Within transition-state theory with Eckart tunneling on r2SCAN-D4//ωB97X-D3(BJ), the gas-phase ligand exchange Cu(Me-amd) + AlCl3 → CuCl + Al(Me-amd)Cl2 (Me-amd: N,N'-dimethylacetamidinate) (remark: not checked against measurements; in ωB97M-V at 300 °C it's limited by collisions, so only an upper bound; overstated, as the saddle lies below the reactants; the pair may be trapped as a complex) is found to have a log10 of the rate constant in cm³ molecule⁻¹ s⁻¹ (100 °C, high-pressure limit) of -9.6, a log10 of the rate constant in cm³ molecule⁻¹ s⁻¹ (200 °C, high-pressure limit) of -9.5, a log10 of the rate constant in cm³ molecule⁻¹ s⁻¹ (300 °C, high-pressure limit) of -9.5 and a log10 of the rate constant in cm³ molecule⁻¹ s⁻¹ (400 °C, high-pressure limit) of -9.5.

The reaction Ru(PhEt)(Et-chd) → Ru(PhEt)* + Et-chd* (Ru(PhEt)(Et-chd) = (1-ethyl-1,4-cyclohexadiene)(ethylbenzene)ruthenium) at a full inhibitor layer of acetic acid (bound by AcOH → C2H3O2* + ½ H2; 5.6 per nm²), less one molecule per cell, on bare TiN(100) slab (1.78 nm² supercell, gas pressure 10 Pa) was studied in transition-state theory on optB88-vdW//r2SCAN+rVV10 (remark: not checked against measurements; a spectator ligand has slipped on or left its metal; from a constrained structure, not a true saddle; with estimated vibrations), where its Arrhenius activation energy of the reaction from the adsorbed state (250 °C) equals 3.09 eV, its log10 of the rate constant of the reaction from the adsorbed state in s⁻¹ (250 °C) equals -15.8, its log10 of the reverse rate constant in s⁻¹ (250 °C) equals -17.1 and its log10 of the reaction probability per collision (250 °C) equals -23.2.

Within HSE06 on r2SCAN+rVV10 geometries, wurtzite AlN with 8.33% La on the cation sublattice ((0001) epitaxial film, +2% biaxial strain, alloy modeled by one Al44La4N48 SQS, polarization reversal of 48 formula units along the lowest path found without constraints) (remark: not checked against measurements) is found to have a switching barrier of 55.5 meV per formula unit.

Within r2SCAN on HSE06 geometries, Ga on Si's site next to interstitial C in diamond cubic Si [Fd-3m] (charge 0, spin 1/2, about C2v symmetry, nucleus: Si with 4 Si at 2.33 to 2.36 Å, 3.23 Å from the atom with the most spin, mean of 4 alike) is found to have a net spin on the atom (in its Voronoi cell) of 0.034 electrons.

the surface reaction Mo(PF2)(PF3)2_ads → Mo(PF3)2_ads + PF2_ads over Mo(110) was studied in optB88-vdW//rev-vdW-DF2 (remark: the same calculation in rev-vdW-DF2 missed its lab check), where its activation barrier from the adsorbed reactant equals 0.45 eV.

Within DFT-r2SCAN, a Zn atom (bonded to 4 O; 3.58 Å from the defect) at an O vacancy (charge +2; the missing O was bonded to 2 In, 1 Ga and 1 Zn; nearest metals In at 2.1 Å, Ga at 2.2 Å, Zn at 2.5 Å, Zn at 3.6 Å and In at 3.6 Å) in a-In–Ga–Zn–O with cation ratio In:Ga:Zn = 1:3:2 (remark: such values missed their lab check; a learned potential made the glass) is found to have a quadrupole coupling C_Q of ⁶⁷Zn of 23.1 MHz and a field-gradient asymmetry η of 0.49.

Glide on (111) with slip vector 1/6[11-2] in GaP [F-43m, #216] (glide set, p = 10×10²⁰ cm⁻³) was studied in LDA on r2SCAN geometries (remark: not checked against measurements), where its unstable stacking fault energy (relaxed only along the normal) equals 1224 mJ/m² and its fault energy after the whole slip (relaxed only along the normal) equals 38.6 mJ/m².

Within PBE0-D3(BJ)/SMD//B3LYP-D4, HF2⁻-mediated cleavage of the Si-O bond of Si(OH)3-OH in water (1 further explicit water, etchant at 1 mol/L, associative path) (remark: this method missed its lab check; with so few waters the separated reactants lie too high, so the etchant seems too reactive) is found to have a Gibbs energy barrier at 25 °C (largest rise from the reactants or any minimum reached first) of 42.9 kJ/mol and a log10 of the Eyring rate per bond in s⁻¹ (25 °C, 1 mol/L of etchant) of 5.3.